Relaxed structures from a DFT study of CH3CH2O adsorbed on Rh(111) precovered with 1.9 (EtCp) per nm²

They can include metastable forms and reference structures, such as a clean host or a free molecule. Learned potentials proposed many of the starting structures, and made any amorphous part.

A slab (C23H32ORh100), relaxed in rev-vdW-DF2 with the first 50 atoms held:
156
Lattice="13.4753 0 0 -6.7377 11.67 0 0 0 25" pbc="T T F"
Rh 0 1.556 6
Rh 2.695 1.556 6
Rh 5.39 1.556 6
Rh 8.085 1.556 6
Rh 10.78 1.556 6
Rh -1.347 3.89 6
Rh 1.348 3.89 6
Rh 4.043 3.89 6
Rh 6.738 3.89 6
Rh 9.433 3.89 6
Rh -2.695 6.224 6
Rh 0 6.224 6
Rh 2.695 6.224 6
Rh 5.39 6.224 6
Rh 8.085 6.224 6
Rh -4.043 8.558 6
Rh -1.347 8.558 6
Rh 1.348 8.558 6
Rh 4.043 8.558 6
Rh 6.738 8.558 6
Rh -5.39 10.892 6
Rh -2.695 10.892 6
Rh 0 10.892 6
Rh 2.695 10.892 6
Rh 5.39 10.892 6
Rh 1.348 0.778 8.2
Rh 4.043 0.778 8.2
Rh 6.738 0.778 8.2
Rh 9.433 0.778 8.2
Rh 12.128 0.778 8.2
Rh 0 3.112 8.2
Rh 2.695 3.112 8.2
Rh 5.39 3.112 8.2
Rh 8.085 3.112 8.2
Rh 10.78 3.112 8.2
Rh -1.347 5.446 8.2
Rh 1.348 5.446 8.2
Rh 4.043 5.446 8.2
Rh 6.738 5.446 8.2
Rh 9.433 5.446 8.2
Rh -2.695 7.78 8.2
Rh 0 7.78 8.2
Rh 2.695 7.78 8.2
Rh 5.39 7.78 8.2
Rh 8.085 7.78 8.2
Rh -4.043 10.114 8.2
Rh -1.347 10.114 8.2
Rh 1.348 10.114 8.2
Rh 4.043 10.114 8.2
Rh 6.738 10.114 8.2
Rh 0.01 0.004 10.35
Rh 5.393 9.335 10.344
Rh 8.074 0.006 10.382
Rh 10.776 0.013 10.357
Rh 4.045 2.338 10.361
Rh 6.748 2.32 10.37
Rh 9.428 2.335 10.369
Rh 12.119 2.338 10.355
Rh 1.347 2.356 10.379
Rh 0.004 4.66 10.376
Rh 2.692 4.666 10.375
Rh 5.391 4.661 10.364
Rh 8.106 4.657 10.379
Rh 10.771 4.67 10.38
Rh -4.04 7.01 10.361
Rh -1.338 7.016 10.387
Rh 1.358 6.992 10.366
Rh 4.033 6.995 10.37
Rh 6.739 6.993 10.352
Rh -2.696 9.331 10.375
Rh -0.002 9.327 10.379
Rh 2.716 9.327 10.394
Rh 8.071 9.319 10.406
Rh -4.031 11.667 10.367
Rh -1.36 11.66 10.372
Rh 2.691 1.543 12.504
Rh -0.011 1.558 12.514
Rh 5.382 1.56 12.512
Rh -1.335 3.896 12.507
Rh 6.719 3.889 12.506
Rh -2.702 6.208 12.507
Rh -0.009 6.234 12.505
Rh 5.417 6.197 12.476
Rh 8.089 6.228 12.512
Rh 1.361 8.561 12.518
Rh -5.416 10.913 12.506
Rh 0.008 10.897 12.511
Rh 2.685 10.871 12.51
Rh 5.397 10.939 12.495
Rh 10.78 1.545 12.581
Rh 4.046 3.871 12.603
Rh -4.057 8.54 12.605
Rh 4.059 8.595 12.587
Rh 6.715 8.568 12.597
Rh 8.073 1.55 12.72
Rh 9.434 3.903 12.739
Rh 2.698 6.231 12.672
Rh -1.346 8.55 12.74
Rh -2.709 10.909 12.688
Rh 1.339 3.878 12.761
O 5.38 8.395 14.255
C 10.321 1.751 14.623
C 3.549 4.192 14.633
C -3.551 8.836 14.642
C 8.936 1.234 14.699
C 10.204 3.221 14.694
C 3.414 5.665 14.663
C 2.019 6.003 14.721
C -1.258 9.431 14.749
C -3.439 10.309 14.678
C -2.049 10.677 14.725
C 8.028 2.346 14.768
C 2.174 3.639 14.78
C 8.816 3.606 14.814
C 1.249 4.743 14.77
C -2.163 8.309 14.758
H 5.516 10.408 14.813
H -0.009 1.786 14.851
H 6.337 4.952 14.9
H 2.519 1.534 14.96
H -2.437 6.19 15
H 4.218 6.331 14.982
H -4.257 10.94 15.03
H 8.708 0.233 15.071
H 11.024 3.84 15.071
H 8.749 5.737 15.101
H 1.628 6.946 15.109
H -1.667 11.618 15.126
H 11.125 1.24 15.165
H 7.017 2.282 15.171
H 4.359 3.717 15.2
H 0.24 4.696 15.184
H -4.363 8.348 15.195
H -0.246 9.393 15.161
H -0.803 6.767 15.34
C 5.385 9.395 15.271
H 3.239 9.531 15.403
C 1.989 2.336 15.519
C -1.868 7.016 15.473
C 8.384 4.826 15.611
C 0.555 1.912 15.799
C 6.887 4.954 15.86
H 6.269 9.215 15.914
C 4.097 9.35 16.074
H 0.525 0.95 16.332
H 0.02 2.658 16.409
H 6.658 5.903 16.369
H 2.537 2.434 16.479
H 6.501 4.132 16.484
H 8.914 4.79 16.584
H 3.965 8.368 16.553
H 4.106 10.125 16.857
C -2.21 7.091 16.968
H -3.28 7.292 17.124
H -1.968 6.142 17.47
H -1.64 7.894 17.46

A slab (C23H32ORh100), relaxed in rev-vdW-DF2 with the first 50 atoms held:
156
Lattice="13.4753 0 0 -6.7377 11.67 0 0 0 25" pbc="T T F"
Rh 0 1.556 6
Rh 2.695 1.556 6
Rh 5.39 1.556 6
Rh 8.085 1.556 6
Rh 10.78 1.556 6
Rh -1.347 3.89 6
Rh 1.348 3.89 6
Rh 4.043 3.89 6
Rh 6.738 3.89 6
Rh 9.433 3.89 6
Rh -2.695 6.224 6
Rh 0 6.224 6
Rh 2.695 6.224 6
Rh 5.39 6.224 6
Rh 8.085 6.224 6
Rh -4.043 8.558 6
Rh -1.347 8.558 6
Rh 1.348 8.558 6
Rh 4.043 8.558 6
Rh 6.738 8.558 6
Rh -5.39 10.892 6
Rh -2.695 10.892 6
Rh 0 10.892 6
Rh 2.695 10.892 6
Rh 5.39 10.892 6
Rh 1.348 0.778 8.2
Rh 4.043 0.778 8.2
Rh 6.738 0.778 8.2
Rh 9.433 0.778 8.2
Rh 12.128 0.778 8.2
Rh 0 3.112 8.2
Rh 2.695 3.112 8.2
Rh 5.39 3.112 8.2
Rh 8.085 3.112 8.2
Rh 10.78 3.112 8.2
Rh -1.347 5.446 8.2
Rh 1.348 5.446 8.2
Rh 4.043 5.446 8.2
Rh 6.738 5.446 8.2
Rh 9.433 5.446 8.2
Rh -2.695 7.78 8.2
Rh 0 7.78 8.2
Rh 2.695 7.78 8.2
Rh 5.39 7.78 8.2
Rh 8.085 7.78 8.2
Rh -4.043 10.114 8.2
Rh -1.347 10.114 8.2
Rh 1.348 10.114 8.2
Rh 4.043 10.114 8.2
Rh 6.738 10.114 8.2
Rh 0.004 4.664 10.342
Rh -1.345 7 10.339
Rh 9.421 7.001 10.35
Rh -2.699 9.345 10.342
Rh 5.386 0.019 10.372
Rh 8.088 0.009 10.376
Rh -1.337 2.328 10.371
Rh 1.336 2.324 10.373
Rh 4.048 2.33 10.381
Rh 6.739 2.331 10.373
Rh 9.427 2.323 10.384
Rh -2.706 4.687 10.397
Rh 2.703 4.675 10.379
Rh 5.395 4.669 10.377
Rh 8.072 4.66 10.362
Rh 1.37 6.992 10.367
Rh 4.044 7.003 10.375
Rh 6.724 7.005 10.366
Rh -5.379 9.338 10.426
Rh -0.016 9.328 10.398
Rh 2.712 9.33 10.368
Rh 5.386 9.34 10.395
Rh -6.736 11.665 10.376
Rh -4.058 11.665 10.368
Rh 4.052 11.665 10.355
Rh 2.705 1.561 12.503
Rh 10.77 1.565 12.507
Rh -1.345 3.905 12.52
Rh 1.326 3.902 12.511
Rh 4.011 3.873 12.5
Rh 9.453 3.905 12.517
Rh 0.007 6.2 12.501
Rh 8.064 6.207 12.519
Rh 6.76 8.54 12.507
Rh 1.329 8.574 12.5
Rh -2.699 10.905 12.509
Rh -0.008 10.866 12.507
Rh 2.709 10.898 12.504
Rh 6.751 3.892 12.598
Rh -2.694 6.189 12.556
Rh 5.393 6.216 12.595
Rh -4.057 8.567 12.56
Rh -1.318 8.565 12.551
Rh 5.38 10.905 12.6
Rh 5.382 1.55 12.713
Rh 8.103 1.541 12.725
Rh -0.007 1.593 12.721
Rh 2.672 6.211 12.726
Rh 4.032 8.563 12.708
Rh -5.382 10.898 12.721
O -2.674 7.754 14.013
C 6.767 3.341 14.637
C 4.895 6.457 14.633
C 5.862 11.182 14.64
C 1.426 0.09 14.741
C 12.73 0.98 14.704
C 6.012 1.091 14.739
C 7.937 2.44 14.711
C 5.578 2.461 14.699
C 3.528 5.894 14.708
C 4.728 7.922 14.689
C 3.326 8.236 14.737
C 7.248 10.653 14.71
C 7.498 1.069 14.774
C 0.645 1.353 14.775
C 2.562 6.963 14.775
H 2.438 0.04 15.149
H 11.921 1.621 15.066
H 2.155 2.835 15.124
H 4.615 2.807 15.08
H 8.904 2.782 15.09
H 3.331 4.892 15.097
H 0.575 7.68 15.141
H 5.516 8.569 15.072
H 7.485 9.661 15.101
H 1.146 10.662 15.136
H 5.422 0.271 15.154
H 6.787 4.28 15.198
H 0.743 5.923 15.245
H 5.709 5.995 15.201
H 2.915 9.156 15.158
H 5.058 10.696 15.206
H 9.311 0.034 15.261
H 0.495 3.425 15.291
C -2.624 7.705 15.443
C 1.154 2.567 15.512
C 1.241 6.875 15.501
C 1.497 11.644 15.505
H -1.343 9.432 15.639
H -1.847 6.972 15.725
H -3.089 9.798 15.706
H -3.6 7.327 15.795
C -2.317 9.075 16.013
C 8.031 0.063 17.025
C 1.224 2.331 17.028
C 1.421 6.983 17.023
H -2.286 9.035 17.113
H 1.903 1.499 17.272
H 1.895 7.938 17.3
H 0.228 11.65 17.288
H 8.401 1.023 17.416
H 0.231 2.086 17.434
H 2.057 6.169 17.404
H 1.591 3.231 17.545
H 0.449 6.926 17.536
H 1.833 10.923 17.54

A slab (C23H32ORh100), relaxed in rev-vdW-DF2 with the first 50 atoms held:
156
Lattice="13.4753 0 0 -6.7377 11.67 0 0 0 25" pbc="T T F"
Rh 0 1.556 6
Rh 2.695 1.556 6
Rh 5.39 1.556 6
Rh 8.085 1.556 6
Rh 10.78 1.556 6
Rh -1.347 3.89 6
Rh 1.348 3.89 6
Rh 4.043 3.89 6
Rh 6.738 3.89 6
Rh 9.433 3.89 6
Rh -2.695 6.224 6
Rh 0 6.224 6
Rh 2.695 6.224 6
Rh 5.39 6.224 6
Rh 8.085 6.224 6
Rh -4.043 8.558 6
Rh -1.347 8.558 6
Rh 1.348 8.558 6
Rh 4.043 8.558 6
Rh 6.738 8.558 6
Rh -5.39 10.892 6
Rh -2.695 10.892 6
Rh 0 10.892 6
Rh 2.695 10.892 6
Rh 5.39 10.892 6
Rh 1.348 0.778 8.2
Rh 4.043 0.778 8.2
Rh 6.738 0.778 8.2
Rh 9.433 0.778 8.2
Rh 12.128 0.778 8.2
Rh 0 3.112 8.2
Rh 2.695 3.112 8.2
Rh 5.39 3.112 8.2
Rh 8.085 3.112 8.2
Rh 10.78 3.112 8.2
Rh -1.347 5.446 8.2
Rh 1.348 5.446 8.2
Rh 4.043 5.446 8.2
Rh 6.738 5.446 8.2
Rh 9.433 5.446 8.2
Rh -2.695 7.78 8.2
Rh 0 7.78 8.2
Rh 2.695 7.78 8.2
Rh 5.39 7.78 8.2
Rh 8.085 7.78 8.2
Rh -4.043 10.114 8.2
Rh -1.347 10.114 8.2
Rh 1.348 10.114 8.2
Rh 4.043 10.114 8.2
Rh 6.738 10.114 8.2
Rh 2.696 0.003 10.344
Rh -1.343 7 10.339
Rh 6.735 7 10.344
Rh 9.432 6.992 10.345
Rh -2.688 9.342 10.345
Rh 5.401 0.015 10.382
Rh 8.092 0 10.379
Rh 10.773 0.004 10.376
Rh 13.465 0.009 10.379
Rh 1.327 2.323 10.376
Rh 4.056 2.325 10.365
Rh 6.742 2.332 10.377
Rh 9.438 2.329 10.379
Rh 12.125 2.334 10.376
Rh -2.688 4.676 10.419
Rh -0.013 4.663 10.37
Rh 2.695 4.668 10.364
Rh 5.412 4.657 10.373
Rh 8.08 4.652 10.38
Rh 1.344 7.022 10.373
Rh 4.041 7.017 10.367
Rh -5.371 9.325 10.392
Rh -0.004 9.325 10.42
Rh 2.695 9.339 10.373
Rh 5.378 9.34 10.38
Rh 2.693 1.545 12.503
Rh 1.37 3.906 12.504
Rh 4.016 3.9 12.499
Rh 9.425 3.923 12.505
Rh -2.698 6.214 12.546
Rh 0.013 6.223 12.514
Rh 2.702 6.195 12.504
Rh 5.398 6.232 12.504
Rh 8.051 6.231 12.515
Rh 6.75 8.549 12.52
Rh -5.376 10.886 12.521
Rh -2.716 10.916 12.513
Rh -0.032 10.882 12.505
Rh 5.419 10.878 12.502
Rh 8.077 1.55 12.587
Rh 10.78 1.558 12.587
Rh -4.077 8.577 12.562
Rh -1.339 8.566 12.552
Rh 2.707 10.895 12.586
Rh 5.366 1.561 12.71
Rh -1.335 3.906 12.701
Rh 6.74 3.912 12.746
Rh 4.06 8.54 12.702
Rh 1.339 8.554 12.728
Rh 0.023 1.54 12.751
O -2.734 7.76 14.023
C 7.581 1.754 14.627
C 11.214 1.875 14.625
C 2.766 10.349 14.623
C 6.19 1.25 14.69
C 12.551 1.252 14.721
C 5.293 2.373 14.735
C 7.479 3.225 14.714
C 11.446 3.335 14.681
C -0.614 3.577 14.729
C 3.405 8.068 14.74
C 3.909 9.412 14.686
C 1.556 9.507 14.697
C 0.09 2.27 14.811
C 6.097 3.622 14.807
C 1.922 8.114 14.792
H 0.313 6.664 14.863
H 2.099 0.234 14.959
H 4.736 5.256 15.043
H 7.079 6.284 15.033
H 12.687 0.236 15.096
H 5.941 0.26 15.077
H 2.144 2.78 15.143
H 8.303 3.839 15.082
H 10.697 4.037 15.055
H -0.167 4.482 15.14
H 3.974 7.23 15.14
H 4.891 9.704 15.066
H 0.608 9.89 15.085
H 8.357 1.24 15.202
H 10.385 1.448 15.198
H 4.286 2.329 15.152
H 2.807 11.275 15.203
H 2.374 5.35 15.411
C -2.824 7.713 15.449
C 1.081 7.096 15.544
C 1.359 2.172 15.63
C 5.579 4.803 15.598
H -3.657 9.695 15.638
H -3.761 7.186 15.708
H -1.878 9.633 15.743
H -1.973 7.113 15.819
C 1.871 0.762 15.903
C 6.614 5.869 15.947
C -2.807 9.114 16.027
C 1.878 5.963 16.184
H 0.509 7.638 16.32
H 1.132 0.162 16.458
H 2.794 0.793 16.503
H 5.141 4.4 16.534
H 6.144 6.705 16.487
H 1.149 2.672 16.598
H 7.412 5.462 16.587
H 1.216 5.302 16.763
H 2.649 6.346 16.87
H -2.872 9.077 17.126

A slab (C23H32ORh100), relaxed in rev-vdW-DF2 with the first 50 atoms held:
156
Lattice="13.4753 0 0 -6.7377 11.67 0 0 0 25" pbc="T T F"
Rh 0 1.556 6
Rh 2.695 1.556 6
Rh 5.39 1.556 6
Rh 8.085 1.556 6
Rh 10.78 1.556 6
Rh -1.347 3.89 6
Rh 1.348 3.89 6
Rh 4.043 3.89 6
Rh 6.738 3.89 6
Rh 9.433 3.89 6
Rh -2.695 6.224 6
Rh 0 6.224 6
Rh 2.695 6.224 6
Rh 5.39 6.224 6
Rh 8.085 6.224 6
Rh -4.043 8.558 6
Rh -1.347 8.558 6
Rh 1.348 8.558 6
Rh 4.043 8.558 6
Rh 6.738 8.558 6
Rh -5.39 10.892 6
Rh -2.695 10.892 6
Rh 0 10.892 6
Rh 2.695 10.892 6
Rh 5.39 10.892 6
Rh 1.348 0.778 8.2
Rh 4.043 0.778 8.2
Rh 6.738 0.778 8.2
Rh 9.433 0.778 8.2
Rh 12.128 0.778 8.2
Rh 0 3.112 8.2
Rh 2.695 3.112 8.2
Rh 5.39 3.112 8.2
Rh 8.085 3.112 8.2
Rh 10.78 3.112 8.2
Rh -1.347 5.446 8.2
Rh 1.348 5.446 8.2
Rh 4.043 5.446 8.2
Rh 6.738 5.446 8.2
Rh 9.433 5.446 8.2
Rh -2.695 7.78 8.2
Rh 0 7.78 8.2
Rh 2.695 7.78 8.2
Rh 5.39 7.78 8.2
Rh 8.085 7.78 8.2
Rh -4.043 10.114 8.2
Rh -1.347 10.114 8.2
Rh 1.348 10.114 8.2
Rh 4.043 10.114 8.2
Rh 6.738 10.114 8.2
Rh 5.393 9.339 10.343
Rh 0.011 0.005 10.351
Rh 8.077 0.004 10.375
Rh 10.778 0.022 10.369
Rh 4.043 2.338 10.362
Rh 6.748 2.314 10.371
Rh 9.431 2.334 10.371
Rh 12.119 2.336 10.364
Rh 1.348 2.356 10.379
Rh 0.005 4.66 10.379
Rh 2.692 4.665 10.377
Rh 5.388 4.661 10.363
Rh 8.094 4.657 10.364
Rh 10.776 4.671 10.372
Rh -4.043 7.008 10.36
Rh -1.339 7.009 10.386
Rh 1.359 6.991 10.368
Rh 4.032 6.997 10.37
Rh 6.734 6.995 10.351
Rh -2.696 9.331 10.372
Rh -0.004 9.326 10.381
Rh 2.716 9.33 10.397
Rh 8.071 9.32 10.402
Rh -4.029 11.666 10.369
Rh -1.364 11.656 10.375
Rh 2.694 1.539 12.507
Rh -0.002 1.555 12.515
Rh 5.382 1.556 12.511
Rh -1.329 3.898 12.51
Rh 6.715 3.885 12.501
Rh -2.698 6.202 12.511
Rh -0.012 6.232 12.511
Rh 5.414 6.192 12.478
Rh 8.084 6.221 12.511
Rh 1.364 8.564 12.52
Rh -5.412 10.912 12.509
Rh 0.009 10.896 12.506
Rh 2.688 10.875 12.51
Rh 5.404 10.939 12.495
Rh 4.048 3.871 12.606
Rh 9.413 3.92 12.626
Rh -4.063 8.541 12.58
Rh 4.059 8.598 12.587
Rh 6.716 8.568 12.587
Rh 8.074 1.549 12.717
Rh 10.789 1.572 12.675
Rh 2.697 6.232 12.672
Rh -1.341 8.553 12.712
Rh -2.702 10.901 12.726
Rh 1.346 3.876 12.77
O 5.395 8.36 14.244
C 3.565 4.199 14.637
C -3.617 8.773 14.627
C 8.79 1.074 14.731
C 10.262 1.18 14.714
C 8.243 2.405 14.71
C 10.592 2.578 14.652
C 9.354 3.399 14.678
C 3.427 5.67 14.661
C 2.031 6.007 14.723
C -2.242 8.231 14.696
C -1.312 9.325 14.748
C -3.476 10.24 14.696
C 2.189 3.642 14.79
C 1.263 4.746 14.778
H 7.881 5.925 14.791
C -2.08 10.598 14.781
H 2.516 1.532 14.94
H 0.013 1.748 14.892
H 5.607 10.341 14.871
H 11.537 2.991 15.011
H 4.235 6.336 14.974
H 8.286 0.196 15.14
H 10.906 0.412 15.142
H 7.26 2.658 15.113
H 1.636 6.948 15.109
H -2.026 7.226 15.065
H -4.285 10.875 15.065
H 4.631 1.028 15.244
H 4.383 3.732 15.203
H 0.253 4.707 15.192
H -4.435 8.274 15.159
H -0.305 9.259 15.169
H 6.23 0.295 15.263
C 5.431 9.322 15.295
H 10.212 5.212 15.432
H 3.289 9.529 15.428
C 5.179 0.121 15.545
C 2.01 2.334 15.521
C 9.352 4.559 15.666
C 8.08 5.395 15.747
C 0.584 1.905 15.83
H 6.304 9.084 15.936
H 7.19 4.782 15.961
C 4.139 9.294 16.092
H 0.574 0.953 16.383
H 0.052 2.656 16.435
H 2.583 2.416 16.468
H 8.163 6.156 16.538
H 3.971 8.3 16.534
H 9.554 4.129 16.67
H 4.172 10.035 16.907
C -1.669 11.588 17.064
H -1.116 10.693 17.387
H -2.719 11.462 17.368
H 5.48 0.784 17.604
